First-principles data

Mn5SbTe2 in I4/mmm
functional: SOGGA
density of states within about 0.2 eV of the Fermi energy: 0.602 states/eV per atom
DOS spin polarization near E_F: -16.85 %
largest local magnetic moment (spin contribution): 2.362 μ_B

AlBNP in Pmm2, -1% biaxial strain in the (010) plane
functional: LDA
density of states within about 0.2 eV of the Fermi energy: 0.164 states/eV per atom
mean Fermi velocity ⟨v_F⟩: 8.574 10⁵ m/s
strain energy: 1.359 meV per atom
mean in-plane stress (negative in compression): -1.810 GPa

Ru2FePd5 in I4/mmm
functional: HSE
remark: not the ground state
density of states within about 0.2 eV of the Fermi energy: 0.459 states/eV per atom
DOS spin polarization near E_F: -50.85 %
largest local magnetic moment (spin contribution): 3.820 μ_B

α-tantalum
functional: r²SCAN
density of states within about 0.2 eV of the Fermi energy: 1.276 states/eV per atom
mean Fermi velocity ⟨v_F⟩: 6.140 10⁵ m/s
ħω_p (directional average): 8.874 eV
ρ × λ (directional average): 4.316 10⁻¹⁶ Ω m²
experimental value: plasma energy = 6.2 eV

ZnLaNi2As2 in P-3m1, on the lattice of MgLaNi2As2
functional: BLYP
density of states within about 0.2 eV of the Fermi energy: 0.679 states/eV per atom

PbRhCl6 in R-3m
functional: r²SCAN
density of states within about 0.2 eV of the Fermi energy: 0.467 states/eV per atom
elastic constant C11: 6.21 GPa
elastic constant C12: 2.43 GPa
elastic constant C13: 7.03 GPa
elastic constant C33: 72.46 GPa
elastic constant C44: 5.24 GPa

L10 PtPd in P4/mmm
functional: OFR2
density of states within about 0.2 eV of the Fermi energy: 1.844 states/eV per atom
mean Fermi velocity ⟨v_F⟩: 3.319 10⁵ m/s

Zr3Pd2Zn in P4mm
functional: r²SCAN
density of states within about 0.2 eV of the Fermi energy: 0.780 states/eV per atom
ħω_p (directional average): 3.080 eV
ab-plane unscreened plasma frequency: 3.472 eV
Drude plasma energy ħω_p along the c axis: 2.085 eV
ρ × λ (directional average): 17.39 10⁻¹⁶ Ω m²
bulk resistivity × MFP, basal plane: 13.29 10⁻¹⁶ Ω m²